| Compound | Symmetry | Case | Method | Remark | Result |
|---|---|---|---|---|---|
| Ag1 Ge1 Y1 | P-62m, No. 189 | -2% uniaxial deformation along [11-20] | DFT-PBE | - | strain energy 3.126 meV/atom; uniaxial normal stress (compression negative) -2.417 GPa |
| Al2 C4 Ta1 Ti5 | P3m1, No. 156 | +2.4% biaxial strain in (0001), no Poisson relaxation | PET-OMat-S (machine-learned potential) | - | strain energy 18.13 meV/atom; average in-plane normal stress (+ tensile, − compressive) 9.027 GPa |
| O6 Si2 Ti1 | C222, No. 21 | biaxially strained by +1% in the (001) plane | DFT (LDA) | - | strain energy 0.961 meV/atom; average in-plane normal stress (+ tensile, − compressive) 1.033 GPa |
| As1 Mg3 P1 | Cmme, No. 67 | biaxially strained by -2% in the (100) plane | PET-OMAD-S+D3(BJ) (machine-learned potential) | - | strain energy 7.278 meV/atom; average in-plane normal stress (+ tensile, − compressive) -2.791 GPa |
| S3 W1 | Pm-3m, No. 221 | biaxially strained by -2.4% in the (111) plane | GFN1-xTB (tight binding) | - | strain energy 11.04 meV/atom; average in-plane normal stress (+ tensile, − compressive) -2.898 GPa |
| Ag3 Co1 | Pmm2, No. 25 | -1.5% uniaxial deformation along [100] | EAM (force field) | - | strain energy 1.536 meV/atom; uniaxial normal stress (compression negative) -2.145 GPa |
| zincblende GaAs | F-43m, No. 216 | biaxially strained by +3% in the (001) plane | DFT-PBE | - | strain energy 12.84 meV/atom; average in-plane normal stress (+ tensile, − compressive) 2.744 GPa |
| Mo2 S7 Se1 W2 | P3m1, No. 156 | biaxially strained by -1% in the (0001) plane | SevenNet-l3i5+D3(BJ) (machine-learned potential) | - | strain energy 3.014 meV/atom; average in-plane normal stress (+ tensile, − compressive) -2.784 GPa |
| BC2N | P2221 | -0.8% biaxial strain in the (010) plane | DFT-r2SCAN | doubtful: it includes the strain energy of another functional's geometry | strain energy 3.469 meV/atom |
| ordered W<sub>0.25</sub>Mo<sub>0.75</sub> | P2/m, No. 10 | +3% uniaxial deformation along [100] | PET-OMat-S (machine-learned potential) | - | strain energy 11.07 meV/atom; uniaxial normal stress (compression negative) 7.200 GPa |
| Al3 As2 Ga1 P2 | Pm, No. 6 | biaxially strained by +1% in the (001) plane | DFT-PBE | - | strain energy 2.081 meV/atom; average in-plane normal stress (+ tensile, − compressive) 1.531 GPa |
| S2 W1 | - | two-dimensional (2D) nanosheet, isotropic in-plane strain of +1% | DFT-PBEsol | - | strain energy 3.091 meV/atom; mean normal membrane stress (tension positive) 1.797 N/m |
| NbTi3O8 | C2/m | -1.2% biaxial strain in the (001) plane | PET-MAD-S 1.6 (machine-learned potential) | - | strain energy 2.461 meV/atom; average in-plane normal stress (+ tensile, − compressive) -3.111 GPa |
| Ni1 Pd1 Ru6 Si4 | Pm, No. 6 | biaxially strained by -1.5% in the (001) plane | MACE-MPA-0 (machine-learned potential) | - | strain energy 5.666 meV/atom; average in-plane normal stress (+ tensile, − compressive) -4.767 GPa |
| As2 Ge2 Te5 | P-3m1, No. 164 | biaxially strained by +2.4% in the (0001) plane | DFT (LDA) | - | strain energy 8.661 meV/atom; average in-plane normal stress (+ tensile, − compressive) 2.211 GPa |
| Pt8GeSi7 | Cm | -0.5% biaxial strain in the (010) plane | PET-OMAD-S (machine-learned potential) | - | strain energy 0.495 meV/atom; average in-plane normal stress (+ tensile, − compressive) -1.033 GPa |
| Au2 K3 O2 Rb3 | P-4m2, No. 115 | +1.2% uniaxial deformation along [110] | DFT-PBE | - | strain energy 0.292 meV/atom; uniaxial normal stress (compression negative) 0.279 GPa |
| Nb1 S8 V1 W2 | Pmm2, No. 25 | +1.5% biaxial strain in (010), no Poisson relaxation | PBE+D3(BJ) | - | strain energy 6.008 meV/atom; average in-plane normal stress (+ tensile, − compressive) 3.685 GPa |
| BaCuGaP2 | I-4m2 | +1.12% shear strain between [100] and [001] | PET-OMat-S (machine-learned potential) | - | strain energy 0.175 meV/atom; τ 0.240 GPa |
| high-temperature clinoenstatite (MgSiO3) | C2/c | +2% uniaxial strain along [010], other dimensions held | rigid-ion Morse (force field) | - | strain energy 1.581 meV/atom; uniaxial normal stress (compression negative) 2.283 GPa |
| alpha-AgSbS<sub>2</sub> | C2/c, No. 15 | -1.5% uniaxial deformation along [001] | DFT-PBE | - | strain energy 0.584 meV/atom; uniaxial normal stress (compression negative) -0.500 GPa |
| ordered Cd<sub>0.5</sub>Zn<sub>0.5</sub>O | P3m1, No. 156 | biaxially strained by -1.5% in the (0001) plane | PET-OMat-S+D3(BJ) (machine-learned potential) | - | strain energy 2.926 meV/atom; average in-plane normal stress (+ tensile, − compressive) -2.189 GPa |
| ordered Hf<sub>0.5</sub>Zr<sub>0.5</sub>O<sub>2</sub> | P-4m2, No. 115 | biaxially strained by +1.6% in the (001) plane | DFT-PBE | - | strain energy 9.838 meV/atom; average in-plane normal stress (+ tensile, − compressive) 8.524 GPa |
| Mg2CdHg3O6 | R3 | +2% biaxial strain in the (0001) plane | PBE+D4 | doubtful: it includes the strain energy of another functional's geometry | strain energy 1.272 meV/atom |
| ordered Hf<sub>0.25</sub>Ti<sub>0.75</sub>O<sub>2</sub> | Cmmm, No. 65 | -0.75% uniaxial deformation along [010] | PET-OMat-S (machine-learned potential) | - | strain energy 0.788 meV/atom; uniaxial normal stress (compression negative) -3.011 GPa |
| O2 Si1 | Ima2, No. 46 | sheared by +1.5% between the [001] and [100] axes | PET-OMAD-S (machine-learned potential) | - | strain energy 0.266 meV/atom; τ 0.286 GPa |
| ordered Hf<sub>0.5</sub>Zr<sub>0.5</sub>S<sub>2</sub> | - | two-dimensional (2D) nanosheet, isotropic in-plane strain of +1.5% | SevenNet-l3i5 (machine-learned potential) | - | strain energy 4.815 meV/atom; mean normal membrane stress (tension positive) 1.283 N/m |
| Ge1 Sb2 Te4 | R-3m, No. 166 | biaxially strained by -2.4% in the (0001) plane | DFT-PBEsol | - | strain energy 5.683 meV/atom; average in-plane normal stress (+ tensile, − compressive) -1.000 GPa |
| orthorhombic WB | - | +0.75% uniaxial deformation along [001] | MACE-MPA-0 (machine-learned potential) | - | strain energy 0.833 meV/atom; uniaxial normal stress (compression negative) 3.384 GPa |
| Ag4 O4 V1 | I-4, No. 82 | +1% biaxial strain in (100), no Poisson relaxation | DFT-PBEsol | - | strain energy 1.433 meV/atom; average in-plane normal stress (+ tensile, − compressive) 1.892 GPa |
| In6GaTe6Se | R3m | +2% biaxial strain in the (0001) plane, other dimensions held | PET-MAD-S 1.6 (machine-learned potential) | - | strain energy 6.273 meV/atom; average in-plane normal stress (+ tensile, − compressive) 1.681 GPa |
| AlGa3O6 | R3 | -0.8% biaxial strain in the (10-10) plane | DFT-PBEsol | - | strain energy 1.649 meV/atom; average in-plane normal stress (+ tensile, − compressive) -3.206 GPa |